First-principles data

[HSE] W₂Mo₃S₂Se₈, Al atom occupying a Mo lattice site (site 3 of 3) in a sheet, 1 in every 6 substituted (remark: doubtful: the run may have ended in a false, metastable or unconverged electronic or spin state): ionization potential = 5.37 eV
[HISS] Mn₂FeAs (110) surface (F4̄3m, cubic), 6.0 Å thick film: net moment = 2.63 μB per atom
[MS-PBEl] ZrTa₃C₄ (I4/mmm, tetragonal), neutral missing Ta atom (site 2 of 2), 32-atom cell, chemical potentials of the pure elements (remark: doubtful: it includes the strain energy of another functional's geometry): defect formation energy = 4.66 eV
[r²SCAN] L12 VCo₃ (111) surface, 8.0 Å thick film (remark: doubtful): density of states within about 0.2 eV of the Fermi level = 0.615 states/eV per atom, spin polarisation near the Fermi level = -74.57 %, largest spin moment on one atom = 1.776 μB
[r²SCAN] MgY2Ag (P4/mmm), (110) surface, 10.4 Å film: work function = 3.58 eV
[r²SCAN] SrMg₂Ag₂Sn₂ (101̄0) surface (R3̄m, rhombohedral), 4.1 Å thick film: work function = 3.50 eV
[MS2] Pb₃Se₂Te (P2/m, monoclinic), neutral missing Pb atom (site 4 of 4), 24-atom cell, chemical potentials of the pure elements (remark: doubtful: it includes the strain energy of another functional's geometry): defect formation energy = 2.19 eV
[HSE] MgTaPt₂ (110) surface (P4/mmm, tetragonal), 10.1 Å thick film (remark: doubtful: it includes the strain energy of another functional's geometry): surface energy = 2.07 J/m²
[r2SCAN+D3(BJ)] ZrNiBi (Pmma, orthorhombic): lattice constant a = 4.036 Å, lattice constant b = 3.261 Å, lattice constant c = 9.977 Å, density = 9.078 g/cm³, mean distance to the nearest neighbour = 2.608 Å, mean distance from Ni to its 9 nearest neighbours = 2.636 Å
[PET-MAD-S 1.6 (machine-learned potential)] Si₇C₅Ge₂ (Imm2, orthorhombic), Sn atom occupying a Ge lattice site, 1 in every 4 substituted: substitution energy = 1.24 eV
[r²SCAN] V₄Cr₅ (110) surface (I4/mmm, tetragonal), 18.3 Å thick film: density of states within about 0.2 eV of the Fermi level = 0.826 states/eV per atom
[GGA-PBEsol] Ti6RuCu5 (P4mm), neutral Ti vacancy (site 6 of 6), 48-atom cell, from the pure elements: defect formation energy = 2.49 eV
[PET-OMAD-S (machine-learned potential)] MgCd₃Ta₄Cu₁₆ (P4̄3m, cubic): shear modulus (Hill average) = 53.75 GPa, Young's modulus (Hill average) = 143.6 GPa, highest zone-centre vibration of the computed cell = 346.1 cm⁻¹, energy of mixing from MgTaCu4 and CdTaCu4 in the F-43m structure = -1.933 meV/atom, Poisson's ratio (Hill average) = 0.336, longitudinal speed of sound in a polycrystal = 4.480 km/s
[r²SCAN] ZrAuIn (112̄0) surface (P6₃/mmc, hexagonal), 9.6 Å thick film: work function = 4.26 eV
[HSE] Ca₄Zn₂Al (101̄1) surface (R3̄m, rhombohedral), 8.7 Å thick film: work function = 2.52 eV
[r²SCAN] K₂SrZn₂S₄ (C2/m, monoclinic): volume = 25.6 Å³ per atom
[r²SCAN] rutile ruthenium oxide, N atom occupying an O lattice site, 25% N doping: density of states within about 0.4 eV of the Fermi level = 0.778 states/eV per atom
[r²SCAN] Nb₈Fe (010) surface (Fmmm, orthorhombic), 4.8 Å thick film: work function = 3.85 eV
[PET-OMat-S+D3(BJ) (machine-learned potential)] Hf₂SSe₃ (P2/m, monoclinic): shear modulus (Hill average) = 27.65 GPa, Young's modulus (Hill average) = 66.82 GPa, Poisson's ratio (Hill average) = 0.208
[r²SCAN] LaSc₅Rh₄ (P4/mmm, tetragonal), neutral Sc on the Rh site (site 2 of 2), 40-atom supercell: density of states within about 0.4 eV of the Fermi level = 0.681 states/eV per atom
[GGA-PBEsol] Sr₂IrRhO₈ (C2, monoclinic): energy of formation = -1.46 eV per atom
[r2SCAN+rVV10] RhCo (110) surface (I4₁/amd, tetragonal), 5.1 Å thick film: net moment = 1.59 μB per atom
[PET-OMat-S (machine-learned potential)] BaRhIrSn₂ (100) surface (I4̄m2, tetragonal), 4.4 Å thick film: surface energy = 0.75 J/m²
[r²SCAN] Mo₆PtGa (Pm3̄, cubic), neutral missing Pt atom, 32-atom cell, chemical potentials of the pure elements: defect formation energy = 4.23 eV